Simulation summary

We ran LDA on the (11-20) facet of hexagonal HfZr [P-6m2] (9.5-Å-thick slab) (remark: doubtful: it includes the strain energy of another functional's geometry) and found that its surface energy per unit area is 2.01 J/m^2.
When the (010) surface of orthorhombic MnCoSi [Pnma] (5.4 Å film) is calculated with PET-OMat-S (machine-learned potential), the surface energy per unit area is 2.44 J/m^2.
We ran PET-OMat-S (machine-learned potential) on the (100) surface of FeNiB2 [Pmn21] (7.7 Å film) and found that its surface energy per unit area is 2.79 J/m^2.
We ran MACE-MPA-0 (machine-learned potential) on the (001) facet of monoclinic Hg3O2Cl2 [P2_1/c] (12.8-Å-thick slab) (remark: doubtful: the cells may differ in a second way, such as a distortion that only some of them made, so their differences needn't come from the stated change) and found that its surface energy per unit area is 0.14 J/m^2.
We ran PBEsol on the (100) surface of AuCuAl4 [I422] (12.3 Å film) and found that its surface energy per unit area is 1.29 J/m^2.
We ran EAM (force field) on the (001) facet of cubic Ag [Fm-3m] (10.3-Å-thick slab) and found that its surface energy per unit area is 0.70 J/m^2. When Ag (Fm-3m) is measured, the mean surface energy is 1.086 J/m².
We ran PBEsol on the (010) facet of monoclinic TaVO5 [P2_1/m] (7.4-Å-thick slab) and found that its surface energy per unit area is 0.57 J/m^2.
We ran PBEsol on the (010) facet of monoclinic InAlP2 [Cm] (4.0-Å-thick slab) and found that its surface energy per unit area is 0.65 J/m^2.
We ran revPBE on the (111) surface of Co [Fm-3m] (10.2 Å film) (remark: doubtful: it includes the strain energy of another functional's geometry) and found that its surface energy per unit area is 1.95 J/m^2. Experimentally, Co (Fm-3m) has a mean surface energy of 1.95 J/m² (solid at melting point).
When the (100) surface of WMoN2 [Pnnm] (7.4 Å film) is calculated with PBEsol (remark: doubtful: it includes the strain energy of another functional's geometry), the surface energy per unit area is 2.43 J/m^2.
We ran vdW-DF2 on the (11-20) surface of InGaAlN3 [P3m1] (8.1 Å film) (remark: doubtful: it includes the strain energy of another functional's geometry) and found that its surface energy per unit area is 1.45 J/m^2.
We ran PBE on the (11-20) facet of trigonal GaAlSb2 [P3m1] (11.0-Å-thick slab) and found that its surface energy per unit area is 0.44 J/m^2.